HfSn2S4Se2 [C2/m], 2D form, 2 layers / DFT (LDA) (remark: doubtful: the gap is so narrow that the bands may be inverted) / orientationally averaged effective hole mass (harmonic average): 0.199 m0
K4Si2As3P [Cm] / DFT-r2SCAN / orientationally averaged effective hole mass (harmonic average): 0.936 m0 / G_VRH: 12.60 GPa / Young's modulus E in the Hill approximation: 32.26 GPa / K2SiP2–K2SiAs2 mixing energy (Ibam endmembers as reference): 1.277 meV per atom / ν_H: 0.280 / polycrystalline longitudinal sound velocity: 3.924 km/s
Ca7MgC16 [Fmmm] / DFT-r2SCAN (remark: doubtful) / orientationally averaged effective hole mass (harmonic average): 1.365 m0
ordered Li2S0.5Se0.5 [P4/mmm] / DFT-r2SCAN / orientationally averaged effective hole mass (harmonic average): 0.716 m0
ordered MoS1.5Te0.5 [C2/m], 2D form, 3 layers / DFT (LDA) / orientationally averaged effective hole mass (harmonic average): 1.001 m0
Sr2In2O5 [C2/m] / DFT-r2SCAN (remark: doubtful) / orientationally averaged effective hole mass (harmonic average): 1.574 m0
Al2Te5 [I4/m] / r²SCAN+D3(BJ) (remark: doubtful) / orientationally averaged effective hole mass (harmonic average): 0.444 m0
BaAl2O4 (barium aluminum oxide) [P2_1/m] / mBJ (remark: doubtful) / orientationally averaged effective hole mass (harmonic average): 2.540 m0
cubic KSF [Fm-3m] / DFT-PBEsol (remark: doubtful) / orientationally averaged effective hole mass (harmonic average): 5.513 m0
HfPt4S4Se6 [Cm] / EV93 / orientationally averaged effective hole mass (harmonic average): 0.857 m0
AlGa3PAs2Sb [P1] / SCAN / orientationally averaged effective hole mass (harmonic average): 0.147 m0
Na6CrFeSi2C2O14 [Pm] / r²SCAN+rVV10 (remark: not the ground state; doubtful) / orientationally averaged effective hole mass (harmonic average): 4.670 m0
Tl2O2ClBr [Pmm2] / rVV10 (remark: doubtful) / orientationally averaged effective hole mass (harmonic average): 1.550 m0
SrCoO6At [P312] / DFT-r2SCAN / orientationally averaged effective hole mass (harmonic average): 3.415 m0
CsRbLi2Br4 [Imm2] / DFT-PBEsol (remark: doubtful) / orientationally averaged effective hole mass (harmonic average): 1.129 m0 / ν_H: 0.310 / transverse sound velocity v_t of the polycrystalline aggregate: 1.410 km/s / elastic-constant Debye temperature T_D: 148.1 K
SbSeCl [R-3m], 2D form, 3 layers / r²SCAN+D3(BJ) / orientationally averaged effective hole mass (harmonic average): 1.632 m0
K2CuIrH6 [P-3m1] / DFT (LDA) (remark: doubtful) / orientationally averaged effective hole mass (harmonic average): 1.552 m0
Fr2As3 [Fmmm] / DFT-HSE06 / orientationally averaged effective hole mass (harmonic average): 0.626 m0
Rb2InBiBr5Cl [P1] / DFT-PBEsol / orientationally averaged effective hole mass (harmonic average): 0.203 m0 / Rb2InBiCl6–Rb2InBiBr6 mixing energy (R3 endmembers as reference): 0.318 meV per atom
TaGaOCl4 [C2] / DFT-r2SCAN / orientationally averaged effective hole mass (harmonic average): 0.799 m0
ZnSnGeO5 [C2/c] / DFT-r2SCAN (remark: doubtful) / orientationally averaged effective hole mass (harmonic average): 1.534 m0
InGaSTe [R3m] / TM / orientationally averaged effective hole mass (harmonic average): 0.305 m0
LaTl5S4 [C2/m] / r²SCAN+rVV10+SOC / orientationally averaged effective hole mass (harmonic average): 0.458 m0
ZrHf2Se3S3 [Cm] / MN12-SX / orientationally averaged effective hole mass (harmonic average): 0.668 m0
Hf3ZrS2Se6 [Pm] / DFT (LDA) / orientationally averaged effective hole mass (harmonic average): 0.248 m0
Mg2GeO4 (magnesium orthogermanate) [R-3] / DFT-PBEsol (remark: doubtful) / orientationally averaged effective hole mass (harmonic average): 3.458 m0
Mn2SnF6 [P-31m] / r²SCAN+rVV10 (remark: doubtful) / orientationally averaged effective hole mass (harmonic average): 2.649 m0
CsHgBrI2 [P2_1/m] / DFT-PBEsol (remark: doubtful) / orientationally averaged effective hole mass (harmonic average): 1.384 m0
CdAl4P4S [Cm] / PBEsol+D3(BJ) / orientationally averaged effective hole mass (harmonic average): 0.385 m0
SrMg5P4 [P-3m1] / r²SCAN+D3(BJ)-ATM / orientationally averaged effective hole mass (harmonic average): 0.364 m0
InAlGaP3 [Cm] / DFT-PBEsol / orientationally averaged effective hole mass (harmonic average): 0.264 m0 / InGa2P3–InAl2P3 mixing energy (C2/m endmembers as reference): -1.995 meV per atom
Sb2Se3 (diantimony triselenide) [P2_1/c] / r²SCAN+D3(BJ) / orientationally averaged effective hole mass (harmonic average): 0.495 m0